Within PBE, Sr2HfSnO6 (space group P4/m) is found to have a C13 of 92.09 GPa, a C33 of 308.5 GPa, a C44 of 90.13 GPa, a ν (Hill average) of 0.245, a polycrystalline P-wave velocity of 6.291 km s⁻¹ and an aggregate shear-wave velocity V_S of 3.656 km s⁻¹.

Within PBEsol, cubic Laves phase Al₂Y (external pressure of 2 GPa) is found to have a volume of 19 Å³/atom.

In2GaTe2Se (space group Immm) (at 2 GPa) was studied in r²SCAN, where its computed bandgap energy equals 0.0 eV.

Bi2O2Se (space group I4/mmm) (+1.5% uniaxial strain along [001]) was studied in PBEsol (remark: without LO-TO splitting), where its highest phonon wavenumber at q = 0 (without LO–TO splitting) equals 434 cm-1.

VAlSr₄O₈ (space group C2/m, no. 12) was studied in PBE, where its E_f equals -2.8 eV per atom.

A sheet of WSe2 was studied in PET-OMat-S (machine-learned potential), where its E_f equals -0.5 eV per atom.

Within PBEsol, Cd₃Ni (space group Pm3̄m, no. 221) is found to have an electronic DOS in a window of about ±0.2 eV centered on the Fermi energy of 0.410 states/eV per atom, an average v_F of 8.981 10⁵ m/s, a shear modulus (VRH average) of 31.20 GPa, an E_Hill of 84.69 GPa, a C11 of 121.3 GPa and a C12 of 87.76 GPa.

NbCrO₄ (space group Cmmm, no. 65) (uniaxially strained by +0.75% along [010]) was studied in r²SCAN, where its magnetic moment equals 0.5 μB/atom.

AgNaO (space group I4/mmm, no. 139) (initial space group I4/mmm) was studied in revPBE+D3(BJ), where its computed bandgap energy equals 1.4 eV.

Within PBEsol, SrK₂C₂O₆ (space group R3̄m, no. 166) (remark: without LO-TO splitting) is found to have a highest phonon wavenumber at q = 0 (without LO–TO splitting) of 1415 cm-1.

MnCoNi (space group P3m1) was studied in PBE, where its electronic DOS in a window of about ±0.2 eV centered on the Fermi energy equals 1.651 states/eV per atom, its average v_F equals 1.967 10⁵ m/s, its spin polarization ratio near the Fermi energy equals 5.09 % and its largest local magnetic moment (spin contribution) equals 2.374 Bohr magnetons.

Within r²SCAN, Sn₂Si₄C₅Ge (space group Cm, no. 8) is found to have a volume of 14 Å³/atom.

Within PBEsol, CuNa₃O₃ (space group P4₂/mnm, no. 136) ((110) biaxial strain, ε = +0.75%) is found to have an elastic strain energy of 0.469 meV/atom and a mean in-plane stress σ_∥ (positive = tensile) of 0.948 GPa.

Re4S2Se3Te3 (space group P3m1) was studied in optB88-vdW, where its electronic DOS in a window of about ±0.4 eV centered on the Fermi energy equals 0.829 states/eV per atom.

AgLiF₂ (space group Pmn2₁, no. 31) was studied in HSE06@PBE, where its computed minimum vertical band gap equals 3.402 eV.

NbTaC₂ (space group P4/mmm, no. 123) ((110) biaxial strain, ε = -1%) was studied in PBEsol, where its strain perpendicular to the (110) plane equals 0.354 %.

Ti₂WHfSi₄ (space group Pm, no. 6) was studied in PBEsol, where its E_f equals -0.6 eV per atom.

Within PBE, MoCrTaC₃ (space group P3m1, no. 156) is found to have an E_f of -0.1 eV per atom.

Within LAK, LiAg2Sn (space group Pm-3m) (remark: doubtful: it includes the strain energy of another functional's geometry) is found to have a total energy with respect to the Fm3̄m-ordered phase of 67.33 meV/atom.

Ge₃Si (space group R3m, no. 160) ((101̄0) biaxial strain, ε = -3%) was studied in PW91 (remark: without LO-TO splitting), where its highest phonon wavenumber at q = 0 (without LO–TO splitting) equals 403 cm-1.

Within MACE-MPA-0+D3(BJ) (machine-learned potential), WMo3S4Se4 (space group P3m1) (-1% biaxial strain in the (0001) plane) is found to have a volume of 19 Å³/atom.

CuAu-ordered GaInSb₂ was studied in PET-OMAD-S+D3(BJ) (machine-learned potential), where its C44 equals 30.80 GPa, its ν (Hill average) equals 0.300, its estimated Vickers hardness (empirical correlation) equals 3.504 GPa, its polycrystalline P-wave velocity equals 3.727 km s⁻¹, its aggregate shear-wave velocity V_S equals 1.991 km s⁻¹ and its elastic Debye temperature θ_D equals 212.3 K.

Within PBEsol, TiZrO₄ (space group Pc, no. 7) (strained +1.8% in shear between [001] and [010]) is found to have an elastic strain energy of 0.874 meV/atom and a σ_shear of 1.421 GPa.

tetragonal TiPbO₃ ((001) biaxial strain, ε = +2.4%) was studied in LDA, where its computed bandgap energy equals 1.5 eV.

Sc₂YN₃ (space group P2₁/m, no. 11) was studied in r²SCAN (remark: doubtful: it includes the strain energy of another functional's geometry), where its total energy with respect to the P2/m-ordered phase equals -17.24 meV/atom.

Within PBE, an atomically thin sheet of CuSr₂O₂I₂ (biaxial in-plane strain ε = -0.5%) is found to have an average nearest-neighbor distance ⟨d_NN⟩ of 2.578 angstrom, a thickness d from the bottommost to the topmost atom of 6.922 angstrom, a shortest bond length from I to its first coordination sphere of 3.367 angstrom and a d_max from I to its first coordination shell of 3.461 angstrom.

Co₄TiNb (space group F4̄3m, no. 216) was studied in r²SCAN (remark: doubtful), where its volume equals 13 Å³/atom.

Within PBE, B₂S₂Te (space group I4₁md, no. 109) (external pressure of 3 GPa) is found to have a m_e* of 1.07 m_0.

FeCoNi (space group I4mm) was studied in revTPSS, where its electronic DOS in a window of about ±0.2 eV centered on the Fermi energy equals 1.036 states/eV per atom, its average v_F equals 2.185 10⁵ m/s, its spin polarization ratio near the Fermi energy equals -72.29 % and its largest local magnetic moment (spin contribution) equals 2.714 Bohr magnetons.

Co₉WTa₂ (space group R3m, no. 160) (uniaxially strained by +1.5% along [0001]) was studied in MACE-MPA-0 (machine-learned potential), where its elastic strain energy equals 2.861 meV/atom and its applied uniaxial stress (σ > 0 for tension) equals 5.052 GPa.

4H-Si was studied in PBE0, where its computed bandgap energy equals 2.0 eV. Experimentally, Si (diamond, Fd-3m) has a band gap of 1.14 eV.

Mg5Zn2O7 (space group I4/mmm) was studied in revPBE+D3(BJ), where its volume equals 10 Å³/atom.